Simulation summary

Q: What does RPBE//rev-vdW-DF2 give for the reaction ZrCpCl3(g) + 7/2 [AlI3]2(g) + 15/2 H2(g) → ZrAl3(s) + AlCp(g) + 3 AlClI2(g) + 15 HI(g) (remark: this method missed its lab check, putting depositions too far uphill)?
A: The reaction energy without zero-point or thermal corrections is 16.83 eV, the thermodynamic driving force as ΔG of reaction at 200 °C, each gas at 1 bar is 11.01 eV, the thermodynamic driving force as ΔG of reaction at 300 °C, each gas at 1 bar is 9.94 eV and the thermodynamic driving force as ΔG of reaction at 400 °C, each gas at 1 bar is 8.89 eV.

Task: estimate the rev-vdW-DF2 result for In_Si point defect in suspended monolayer WSi₂N₄ (remark: a shallow level, mostly set by the cell's size; depends on the cell's size; such values missed their lab check).
Answer: trap level E_t − E_v (0/1-) 0.41 eV, trap depth E_c − E_t (0/1-) 1.67 eV and vacuum-referenced (0/-1) charge transition level -4.94 eV

Q: What does r2SCAN give for the recoil ejection of MgF from the surface of MgO(100) after 8.5 per nm² O-to-2 F replacements on the bare surface (kick along the outward normal to the group MgF as a whole with ligands that it shared with its neighbours, which has 3 Mg-F, 1 Mg-O and 1 F-Mg bonds to the surface and whose Mg is outermost, 1.41 nm² cell at 0 K) (remark: on a coarse k-mesh that may miss the band edges)?
A: The theoretical slab band gap before the recoil is 4.46 eV.

Q: What does PBEsol on r2SCAN geometries give for K on Si's site in TiSi (Pnma) (remark: not checked against measurements)?
A: The defect formation energy of dissolved K, chemical potentials fixed by bulk K and bulk Si is 6.81 eV.

Task: estimate the RPBE//r2SCAN+rVV10 result for the etch step CF3I(g) → CF3 (on 1 O) + I (on 3 In) (CF3I breaking its C-I bond) on bare bixbyite In2O3(111) (1.78 nm² cell) (remark: not checked against measurements).
Answer: activation energy from the adsorbed state 1.39 eV, transition-state energy relative to the separated reactants 1.45 eV, ΔE‡_rev 3.59 eV and overall barrier height (largest energy of any state relative to any preceding state) 1.45 eV

Q: What does optB88-vdW on rev-vdW-DF2 geometries give for an ordered monolayer of the amine C10H6F17N (R-NH2 → RNH2*, R = 1H,1H,2H,2H-perfluorodecyl) on bare θ-TaN(0001), ending in Ta (3.36 molecules per nm², 1 per cell) (remark: this kind of calculation missed its lab check; such changes were mostly too negative; noisy by about 0.05 eV)?
A: The ΔWF upon coating is -1.41 eV.

Task: estimate the ωB97X-D3(BJ) result for the transition state for the gas-phase protolysis reaction SiH₂ClCH₃ + H₂ → SiH₃Cl + CH₄ (singlet-state reaction).
Answer: forming H–C bond length 1.31 Å and H–C Mayer bond order (forming bond) 0.41

Task: estimate the r2SCAN result for F occupying the oxygen site in amorphous 10:1:1 In-Ga-Zn oxide (charge -1, as a fluoride ion, with two electrons trapped near it, with F bonded to In at 2.25 Å, In at 2.37 Å) (remark: a learned potential made the glass; in a larger cell the conduction band may take its electrons; the ion has left its site, so it's more like an interstitial near a neutral vacancy).
Answer: highest harmonic frequency from a partial Hessian of the defect atoms only 285 cm⁻¹ and net Bader charge of that fluorine atom -0.83 e

Task: estimate the r2SCAN+rVV10 result for a free-standing (100) film of 6 cation layers cut from rutile (P42/mnm) SnO2 (2×1 cell, with 1 × (3 O replaced by 2 N) on each face per 30 Å² cell) (remark: not checked against measurements).
Answer: cation interlayer distance d_1,2, counted from the surface and averaged over the two sides of the slab 2.270 Å, cation interlayer distance d_2,3, counted from the surface and averaged over the two sides of the slab 2.396 Å and cation interlayer distance d_3,4, counted from the surface and averaged over the two sides of the slab 2.377 Å

Task: estimate the RPBE at r2SCAN's lattice result for Te-site N next to a missing Te atom in ZnTe (charge +1, Cs symmetry, local vibrational mode: the 3rd highest of 6 found about its light atoms, mainly a stretch of Zn-N) (remark: the structure may be metastable in r2SCAN; further local modes may be missing).
Answer: harmonic vibrational frequency (64-site supercell, single k-point) 460 cm⁻¹

Task: estimate the r2SCAN result for Sc- and W-codoped o-HfO₂ (Pca2₁), Sc at 12.5% and W at 6.25% of the cation sublattice (no applied stress, one quasirandom Hf₂₆Sc₄W₂O₆₄ supercell, single-domain homogeneous reversal, Pbcm-mediated, O crossing from one side of the cation planes to the other) (remark: not checked against measurements).
Answer: ferroelectric switching barrier 186.7 meV per formula unit, energy offset of the reversed-polarization state from the starting state, without dopant migration -0.4 meV per formula unit and P_s along c (ΔP/2) 72.9 μC/cm²

Q: What does ωB97X-D3(BJ) give for the gas-phase protolysis RuHF4 + H2 → RuH2F3 + HF?
A: The length of the first reactant's ruthenium–fluorine bond undergoing reaction is 1.83 Å, the Mayer bond order (MBO) of the reactive Ru–F bond in the first reactant is 0.88, the net charge on the Ru atom in reactant 1 by Hirshfeld partitioning is 0.88 e, the bond length r(H–H) for the reacting bond of reactant 2 is 0.76 Å and the order of the reacting hydrogen-hydrogen bond in the second reactant from Mayer analysis is 1.00.

Task: estimate the LAK on r2SCAN geometries result for an O atom (bonded to 2 In and 2 Ga at 1.94 to 2.24 Å) in amorphous indium gallium oxide with an atomic In:Ga ratio of 1:1 (non-defective cell, melt-quench realization 5) (remark: such values missed their lab check; a learned potential made the glass).
Answer: ¹⁷O QCC (C_Q) 3.27 MHz

Task: estimate the optB88-vdW//rev-vdW-DF2 result for PF₂O(a) → PFO(a) + F(a) on the Pt(111) facet (remark: the same calculation in rev-vdW-DF2 missed its lab check).
Answer: activation energy from the adsorbed reactant 1.66 eV

Task: estimate the HSE06 (partly with r2SCAN force constants) + T-matrix and Boltzmann transport result for H on N's site in beta-Si3N4 (P63/m) (2c (on the threefold axis) N site, charge -2, H relaxed off the site, like an interstitial beside a vacancy, no free-carrier scattering, 1e20 defects/cm³, averaged over directions) (remark: the same calculation in r2SCAN missed its lab check on dopants that give free carriers; the defect's scattering is probably a little low; this method makes the pure crystal's conductivity far too high; rough, as an atom is too loosely held to be harmonic).
Answer: lattice thermal conductivity at 300 K with defect scattering from force-constant changes only 82.4 W/(m K)

Q: What does a mean-field microkinetic model on r2SCAN+rVV10//rev-vdW-DF2 (worse than guessing on published processes) give for thermal (non-plasma) ALD of MoSi₂ on the Mo/Si-terminated tetragonal MoSi₂(110) surface, MoO₂Br₂ first, then SiH₂I₂ (doses: 10 Pa for 2 s then 100 Pa for 10 s, with 5 s purges) (remark: this model missed its lab check; some by-products' volatility is assumed; no growth of MoSi2, with solid SiO2 favoured; that may be false, as this functional puts deposition too far uphill)?
A: The net GPC (Mo, 100 °C) is 0.00 atoms/nm², the net GPC (Si, 100 °C) is 0.00 atoms/nm², the net GPC (Mo, 200 °C) is 0.00 atoms/nm², the net GPC (Si, 200 °C) is 0.00 atoms/nm², the net GPC (Mo, 300 °C) is 0.00 atoms/nm² and the net GPC (Si, 300 °C) is 0.00 atoms/nm².